Al3 As2 In1 P2 in Cm, O substituting for P (O_P) (next to 3 Al and 1 In), substitution level 1/8
functional: r2SCAN+D3(BJ)
M_tot per cell: 1 μB
largest atomic spin magnetic moment: 0.168 μB

M-type gadolinium tantalate in C2/c, Pb substituting for Ta (Pb_Ta), substitution level 1/4
functional: r2SCAN
M_tot per cell: 27 μB
largest atomic spin magnetic moment: 6.924 μB

magnesium boron nitride in P6_3/mmc, Au substituting for B (Au_B), substitution level 1/6
functional: PBEsol
M_tot per cell: 2 μB
largest atomic spin magnetic moment: 0.403 μB

Cd1 Cl6 Cs1 Tl1 in P312, neutral Cl vacancy (V_Cl), 27 atoms per supercell
functional: mTASK
M_tot per cell: 0.997 μB
largest atomic spin magnetic moment: 0.346 μB

F5 H2 K2 Mn1 O1 in P2_1/m, neutral O vacancy (V_O), 44 atoms per supercell
functional: r2SCAN
remark: not the ground state
M_tot per cell: 16 μB
largest atomic spin magnetic moment: 3.434 μB

Cu3 Ge5 K2 O14 in P-1, Ga substituting for Ge (Ga_Ge) (site 3 of 3), substitution level 1/5
functional: r2SCAN+rVV10
M_tot per cell: 2 μB
largest atomic spin magnetic moment: 0.627 μB

perovskite rubidium calcium hydride, Y substituting for Ca (Y_Ca), doped with 25% yttrium
functional: N12-SX
remark: doubtful
M_tot per cell: 0.250 μB
largest atomic spin magnetic moment: 0.098 μB

chalcopyrite AgInSe2 in I-42d, Ir substituting for Ag, 1 in 8
functional: SCAN+rVV10
remark: doubtful: the moment doesn't fit the electron count, so bands are partly filled on this k-mesh
M_tot per cell: 1.109 μB
largest atomic spin magnetic moment: 0.643 μB

magnesium cyanamide in R-3m, Ge substituting for N (Ge_N), substitution level 1/32
functional: vdW-DF2
M_tot per cell: 1 μB
largest atomic spin magnetic moment: 0.287 μB

Br2 H1 La1 in P6_3/mmc, neutral H vacancy (V_H), 32 atoms per supercell
functional: rev-vdW-DF2
M_tot per cell: 1.001 μB
largest atomic spin magnetic moment: 0.131 μB

ordered Ga0.8Al0.2P in R3m, neutral Ga vacancy (V_Ga) (site 1 of 4), 40 atoms per supercell
functional: r2SCAN
remark: doubtful: the moment doesn't fit the electron count, so bands are partly filled on this k-mesh
M_tot per cell: 1.181 μB
largest atomic spin magnetic moment: 0.281 μB

Ga3 In1 S1 Se3 in R3m, neutral Ga antisite on the Se site (Ga_Se) (site 1 of 3), 32 atoms per supercell
functional: HSE06+D3(BJ)
remark: doubtful
M_tot per cell: 0.000 μB
largest atomic spin magnetic moment: 0.000 μB

geikielite (magnesium titanate), Ru substituting for Ti (Ru_Ti), substitution level 1/14
functional: r2SCAN+D3(BJ)-ATM
M_tot per cell: 2 μB
largest atomic spin magnetic moment: 1.298 μB

F6 Rb3 Sb1 in R3, Zn substituting for Sb (Zn_Sb), substitution level 1/4
functional: PBEsol
M_tot per cell: 1 μB
largest atomic spin magnetic moment: 0.058 μB

Co1 Pd2 Pt9 in P4/mmm, Ru substituting for Co (Ru_Co), substitution level 1/4
functional: r2SCAN+rVV10
remark: not the ground state; doubtful
M_tot per cell: 16.32 μB

F6 Ga1 Hg1 Rb1 in P312, neutral F vacancy (V_F), 27 atoms per supercell
functional: PBEsol
M_tot per cell: 1 μB
largest atomic spin magnetic moment: 0.279 μB

Br2 Li5 N1 in Immm, Se substituting for Br (Se_Br), substitution level 1/8
functional: r2SCAN
M_tot per cell: 1 μB
largest atomic spin magnetic moment: 0.365 μB

Bi1 Cs1 Na1 Tl1 in R3m, neutral Tl interstitial (Tl_i), 32 atoms per supercell
functional: optB86b-vdW
remark: doubtful
M_tot per cell: 0.268 μB
largest atomic spin magnetic moment: 0.016 μB

wolframite-type magnesium tungstate in P2/c, Cu substituting for Mg (Cu_Mg), doped with 25% copper
functional: r2SCAN
M_tot per cell: 1 μB
largest atomic spin magnetic moment: 0.723 μB

copper(I) tetracyanoborate in P-43m, Ga substituting for N (Ga_N), substitution level 1/16
functional: LDA+U
M_tot per cell: 2 μB
largest atomic spin magnetic moment: 0.759 μB

NpSi3 in P4/mmm, Hf substituting for Np, 1 in 8
functional: optB88-vdW
remark: doubtful
M_tot per cell: 2.688 μB

α-lithium oxide, Sc substituting for Li (Sc_Li), substitution level 1/32
functional: PBEsol
remark: doubtful: the moment doesn't fit the electron count, so bands are partly filled on this k-mesh
M_tot per cell: 1.778 μB
largest atomic spin magnetic moment: 0.315 μB

PtMn in P4/mmm, Al substituting for Pt, 1 in 16
functional: r2SCAN
M_tot per cell: 0.000 μB

Cu2 H3 K1 O10 S2 in C2/m, neutral O vacancy (V_O) (site 4 of 4), 36 atoms per supercell
functional: PBEsol
remark: doubtful: the moment doesn't fit the electron count, so bands are partly filled on this k-mesh
M_tot per cell: 3.754 μB
largest atomic spin magnetic moment: 0.629 μB

magnesium pyrosulfate in P-1, vanadium substituting for S (4-fold site), substitution level 1/8
functional: r2SCAN+rVV10
M_tot per cell: 1 μB
largest atomic spin magnetic moment: 0.610 μB

lead zirconate in Imma, neutral O interstitial (O_i), 30 atoms per supercell
functional: SOGGA
M_tot per cell: 2 μB
largest atomic spin magnetic moment: 0.915 μB

Fe1 Na1 O8 Se2 in C2/m, Cl substituting for O (Cl_O) (site 3 of 3), substitution level 1/24
functional: LDA+U
M_tot per cell: 14 μB
largest atomic spin magnetic moment: 4.078 μB

Co1 Ru5 in P-3m1, Cu substituting for Co (Cu_Co), doped with 25% copper
functional: PBEsol
remark: doubtful
M_tot per cell: 3.492 μB

Ag1 Cl6 K1 Os1 in P312, I substituting for Cl (I_Cl), substitution level 1/18
functional: PBEsol
M_tot per cell: 6 μB
largest atomic spin magnetic moment: 1.130 μB

ferropseudobrookite (iron dititanate), N substituting for O (N_O) (next to 1 Fe and 3 Ti), substitution level 1/30
functional: PBEsol
M_tot per cell: 25 μB
largest atomic spin magnetic moment: 3.501 μB

Hf3 N2 O3 in Cmc2_1, neutral N interstitial (N_i), 32 atoms per supercell
functional: AM05
M_tot per cell: 1 μB
largest atomic spin magnetic moment: 0.244 μB

Ca2 O8 Ti3 in C2/m, Sc substituting for Ca (Sc_Ca), substitution level 1/8
functional: r2SCAN
remark: doubtful
M_tot per cell: 0.401 μB
largest atomic spin magnetic moment: 0.027 μB